Calculated properties

## trigonal ordered LaPd<sub>2</sub>In<sub>0.5</sub>Al<sub>0.5</sub> in #164
r2SCAN results
absorption of a small sphere in water (400 to 700 nm): 24 μm²/μm³
absorption of a small sphere in water (700 to 1350 nm): 6.1 μm²/μm³

## tetragonal Sr<sub>2</sub>CuO<sub>4</sub> (strontium copper oxide) in #139
r2SCAN results
absorption of a small sphere in water (400 to 700 nm): 44 μm²/μm³
absorption of a small sphere in water (700 to 1350 nm): 14 μm²/μm³

## monoclinic intermetallic SrMg in #12
r2SCAN results
absorption of a small sphere in water (400 to 700 nm): 37 μm²/μm³
absorption of a small sphere in water (700 to 1350 nm): 5.8 μm²/μm³

## orthorhombic intermetallic Mg<sub>2</sub>Au<sub>4</sub>Al<sub>3</sub> in #64
r2SCAN results
absorption of a small sphere in water (400 to 700 nm): 17 μm²/μm³
absorption of a small sphere in water (700 to 1350 nm): 2.9 μm²/μm³

## Mg4Rh3Zn in I4/mmm
r2SCAN results
absorption of a small sphere in water (400 to 700 nm): 24 μm²/μm³
absorption of a small sphere in water (700 to 1350 nm): 4.2 μm²/μm³

## tetragonal intermetallic TaNi<sub>6</sub>Zn in #123
r2SCAN results
absorption of a small sphere in water (400 to 700 nm): 11 μm²/μm³
absorption of a small sphere in water (700 to 1350 nm): 2.4 μm²/μm³

## tetragonal intermetallic MgAg<sub>7</sub>In<sub>2</sub>Sn<sub>2</sub> in #139
r2SCAN results
absorption of a small sphere in water (400 to 700 nm): 10 μm²/μm³
absorption of a small sphere in water (700 to 1350 nm): 1.8 μm²/μm³

## tetragonal intermetallic Nb<sub>14</sub>MoPt in #123
r2SCAN results
absorption of a small sphere in water (400 to 700 nm): 12 μm²/μm³
absorption of a small sphere in water (700 to 1350 nm): 3.4 μm²/μm³

## La2Rh in Cmcm
r2SCAN results
absorption of a small sphere in water (400 to 700 nm): 18 μm²/μm³
absorption of a small sphere in water (700 to 1350 nm): 5.6 μm²/μm³

## CaNbO3 in Pnma
r2SCAN results
absorption of a small sphere in water (400 to 700 nm): 7.1 μm²/μm³
absorption of a small sphere in water (700 to 1350 nm): 45 μm²/μm³

## LaPdSb3 in Pbcm
r2SCAN+rVV10 results
absorption of a small sphere in water (400 to 700 nm): 17 μm²/μm³
absorption of a small sphere in water (700 to 1350 nm): 4.6 μm²/μm³

## monoclinic intermetallic Ni<sub>3</sub>Cu<sub>4</sub>Zn<sub>2</sub> in #12
r2SCAN results
absorption of a small sphere in water (400 to 700 nm): 19 μm²/μm³
absorption of a small sphere in water (700 to 1350 nm): 5.1 μm²/μm³

## orthorhombic intermetallic WCoNiRu in #47
r2SCAN results
absorption of a small sphere in water (400 to 700 nm): 7.7 μm²/μm³
absorption of a small sphere in water (700 to 1350 nm): 2.4 μm²/μm³

## orthorhombic intermetallic NbW<sub>2</sub>Mo<sub>3</sub> in #74
r2SCAN results
absorption of a small sphere in water (400 to 700 nm): 10 μm²/μm³
absorption of a small sphere in water (700 to 1350 nm): 4.1 μm²/μm³

## tetragonal intermetallic YZn<sub>3</sub>Al in #107
r2SCAN results
absorption of a small sphere in water (400 to 700 nm): 15 μm²/μm³
absorption of a small sphere in water (700 to 1350 nm): 7.3 μm²/μm³

## Ge3Te4 in R-3m
r2SCAN+rVV10 results
absorption of a small sphere in water (400 to 700 nm): 8.0 μm²/μm³
absorption of a small sphere in water (700 to 1350 nm): 5.3 μm²/μm³

## tetragonal Cu<sub>3</sub>CoS<sub>4</sub> (copper cobalt sulfide) in #121
r2SCAN results
absorption of a small sphere in water (400 to 700 nm): 45 μm²/μm³
absorption of a small sphere in water (700 to 1350 nm): 13 μm²/μm³

## orthorhombic TbWC<sub>2</sub> (terbium tungsten carbide) in #62
r2SCAN results
absorption of a small sphere in water (400 to 700 nm): 14 μm²/μm³
absorption of a small sphere in water (700 to 1350 nm): 6.7 μm²/μm³

## rhombohedral ordered Mg<sub>1.5</sub>Zn<sub>3.5</sub>Ga in #166
r2SCAN results
absorption of a small sphere in water (400 to 700 nm): 6.3 μm²/μm³
absorption of a small sphere in water (700 to 1350 nm): 1.7 μm²/μm³

## tetragonal intermetallic FeNiIr<sub>2</sub> in #139
r2SCAN results
absorption of a small sphere in water (400 to 700 nm): 8.4 μm²/μm³
absorption of a small sphere in water (700 to 1350 nm): 2.3 μm²/μm³

## tetragonal intermetallic BaPd<sub>2</sub>GaSn in #129
r2SCAN results
absorption of a small sphere in water (400 to 700 nm): 34 μm²/μm³
absorption of a small sphere in water (700 to 1350 nm): 4.3 μm²/μm³

## Mg2Zn5Ga4 in Immm
r2SCAN results
absorption of a small sphere in water (400 to 700 nm): 6.4 μm²/μm³
absorption of a small sphere in water (700 to 1350 nm): 2.3 μm²/μm³

## hexagonal intermetallic Nb<sub>2</sub>AuGa<sub>3</sub> in #194
r2SCAN results
absorption of a small sphere in water (400 to 700 nm): 12 μm²/μm³
absorption of a small sphere in water (700 to 1350 nm): 4.4 μm²/μm³

## monoclinic Ag<sub>3</sub>Bi<sub>4</sub>S<sub>8</sub> (silver bismuth sulfide) in #12
r2SCAN results
absorption of a small sphere in water (400 to 700 nm): 10 μm²/μm³
absorption of a small sphere in water (700 to 1350 nm): 3.8 μm²/μm³